Calculated properties

PET-MAD-S 1.6 (machine-learned potential) run on Pt3Se4S2, freestanding sheet (remark: doubtful: the cell and its end members may not have kept one structure) finished: mixing energy relative to isostructural PtSe2 and PtS2 sheets = 5.370 meV per atom